Simulation summary

HSE predicts that monoclinic K2PbI4 (C2/m) (same cell size and shape as Rb2PbI4) has a lowest optical phonon frequency at Γ (imaginary shown as negative) of 28.83 cm-1.